Calculated properties

At the DFT (PBEsol) level, an isolated Ag adatom at the A-type step (square microfacet) of Zn(0001) (remark: the same calculation in r2SCAN+rVV10 missed its lab check on barriers) shows a hopping activation energy on the upper side of the step, on the terrace of 0.003 eV, a step-edge diffusion barrier (hopping along the step's foot) of 0.256 eV, a step-descent barrier by hopping, from the upper step edge of 0.050 eV, a Schwoebel barrier for hopping over the step edge (descent saddle less terrace saddle) of -0.094 eV, an interlayer diffusion barrier by the exchange (push-out) mechanism, from the upper step edge of 0.012 eV and an E_ES (exchange), descent saddle relative to terrace saddle of -0.132 eV.
At the DFT (r2SCAN) level, an O atom (bonded to 3 Ga; 3.13 Å from the defect) at interstitial H (charge -1; as H on metal; nearest metals Ga at 1.6 Å, Ga at 1.9 Å, Ga at 2.6 Å, Ga at 2.9 Å and Ga at 3.0 Å) in amorphous In-Ga mixed oxide with a molar In-to-Ga ratio of 1:5 (remark: such values missed their lab check; a learned potential made the glass; usually not the lowest form at this charge) shows a NQCC C_Q for ¹⁷O of 6.40 MHz and a quadrupolar asymmetry parameter η_Q of 0.40.
According to RPBE on r²SCAN geometries, the Mo primary knock-on atom (PKA) in Mo1 S2 (2H phase, one run with a 42.8 eV PKA bonded to 6 S atoms, 150-atom cell at 0 K, r2SCAN+rVV10 lattice constants, PKA launched ~3° off [-1010] and 38° from the vector to a bonded neighbour, aimed 1.5 Å wide of the S atom 1.9 Å in front) (remark: not checked against measurements; run without spin, though a magnetic state lies lower) has a stored defect energy after relaxation of 8.86 eV.
According to r²SCAN on r²SCAN+rVV10 geometries, reacted Al(NMe2)3 (turned into C6H18AlClN3 (with Cl from the slab, on Si)) on 2×1-reconstructed Si(100) slab with both atoms of every dimer singly Cl-terminated (adsorbed at a surface density of 0.85 × 10¹⁴ per cm²) (remark: other products may be lower) has a change in vacuum level on adsorption (after minus before) of -0.05 eV.
At the ωB97M-V//ωB97X-D3(BJ) level, the gas-phase protolysis TaH3Cp2 + N2H4 → TaH3(NH2NH)Cp + CpH (remark: this method missed its lab check on transition metals' reaction enthalpies) shows a Δ_rH(298 K) of 86.4 kJ mol⁻¹, a ΔG_r at 1 bar and 100 °C of 77.0 kJ mol⁻¹, a ΔG_r at 1 bar and 200 °C of 74.2 kJ mol⁻¹, a ΔG_r at 1 bar and 300 °C of 71.2 kJ mol⁻¹ and a ΔG_r at 1 bar and 400 °C of 68.2 kJ mol⁻¹.
At the PBEsol on rescaled r²SCAN geometries level, an added bromine atom in amorphous Ru₅₀Ta₅₀ (for 50% equilibrium filling of the most stable site under ideal Br₂ gas, averaged over the simulated samples) (remark: not checked against measurements; a site's energy may be too low, if the glass itself settled; a most stable site has a host atom moved to another place, and a lower one may have been missed; a learned potential made the glass) shows a base-10 logarithm of the gas pressure in bar at 25 °C of 55.0, a base-10 logarithm of the gas pressure in bar at 100 °C of 45.9 and a base-10 logarithm of the gas pressure in bar at 400 °C of 29.5.
At the DFT (PBEsol) level, perovskite BaZrO₃ with 2 substitutional Nd_Ba and 1 V_Ba in 8 formula units (most stable configuration found, relaxed to zero stress, Pmm2, a_pc ≤ b_pc ≤ c_pc) (remark: not checked against measurements; the cell is polar, so this may be a frozen ferroelectric's response; includes local shifts around the defects) shows an ionic polarisation using formal charges of 16.4 μC/cm².
At the LAK on r²SCAN geometries level, an O atom (bonded to 1 In and 3 Zn; 2.61 Å from the defect) at an O vacancy holding two H (charge 0; as two H on metals; the missing O was bonded to 1 In and 2 Zn; nearest metals Zn at 1.9 Å, In at 2.1 Å, Zn at 2.1 Å, Zn at 2.8 Å and Zn at 3.0 Å) in amorphous multicomponent oxide with In, Ga and Zn cations in a mole ratio of 5:1:6 (remark: such values missed their lab check; a learned potential made the glass; includes a lasting rearrangement of the glass) shows a NQCC C_Q for ¹⁷O of -1.75 MHz.
At the hybrid DFT (HSE06) level, a defect pair of Al-site Ca and a N vacancy (Ca_{Al}–V_{N}) in wurtzite AlN (lowest formation energy configuration for each q) (remark: not checked against measurements) shows a (+1/0) thermodynamic transition level above the valence band edge of 1.74 eV, a pressure coefficient of ε(+1/0) − E_V of -16 meV/GPa and a linear pressure coefficient of E_CBM − ε(+1/0) of 59 meV/GPa.
At the PW6B95-D3(BJ)//ωB97X-D3(BJ) level, the reactant complex of the gas-phase protolysis Hf(N(CH3)2)3Cp + CH3OH → Hf(N(CH3)2)3(CH3O) + CpH (singlet) (remark: not checked against measurements) shows an enthalpy relative to the separated reactants at 298 K of -28.0 kJ mol⁻¹.
According to HSE06 on r²SCAN geometries, an In atom (neighbours O at 2.15, 2.16, 2.19, 2.20, 2.33 and 2.60 Å; nearest metal Zn at 3.16 Å; 3.96 Å from the defect) at an O vacancy holding one H (charge 0; as H on metal; the missing O was bonded to 1 In, 1 Ga and 1 Zn; nearest metals In at 2.0 Å, Zn at 2.2 Å, Ga at 2.4 Å, Zn at 3.1 Å and Zn at 3.2 Å) in amorphous In-Ga-Zn oxide (In:Ga:Zn = 1:1:2) (remark: a learned potential made the glass; it may ionize in a larger cell; this form is never the stable one in HSE06) has a N_s↑ − N_s↓ in the atom's PAW sphere of 0.005 electrons, a p-orbital spin population in the atom's PAW sphere of 0.002 electrons and a spin-up minus spin-down d occupation in the atom's PAW sphere of 0.000 electrons.
According to DD-PBE0 on HSE06 geometries, a defect pair of Zn-site Ag and O-site N (Ag_{Zn}–N_{O}) in wurtzite ZnO (#186) (charge +1, spin 1/2, about Cs symmetry, nucleus: Zn with 3 O at 1.94 to 1.96 Å, 3.09 Å from the atom with the most spin, mean of 2 alike) (remark: this charge is never the stable one; the ground state is unsure) has a ⁶⁷Zn electric quadrupole coupling e²qQ/h of 29.6 MHz and a net unpaired spin inside the atomic Voronoi polyhedron of -0.087 electrons.